Simulation summary

We ran DFT (r2SCAN) on CsRbCdNiF6 [F-43m] (without spin polarization) and found that its energy relative to the ferromagnetic start is 1968 meV per Ni atom.

When intermetallic Pd7Ni [Fm-3m] (without spin polarization) is calculated with mBEEF (remark: doubtful: it includes the strain energy of another functional's geometry), the energy relative to the ferromagnetic start is 382.4 meV per Ni atom.

When rock-salt nickelous oxide (without spin polarization) is calculated with DFT (r2SCAN) (remark: doubtful: it includes the strain energy of another functional's geometry), the energy relative to the ferromagnetic start is 807.7 meV per Ni atom.

We ran BEEF-vdW on intermetallic PtNi [R-3m] (opposite spins on successive (10-11) layers) (remark: doubtful: it includes the strain energy of another functional's geometry) and found that its energy relative to the ferromagnetic start is 80.36 meV per Ni atom.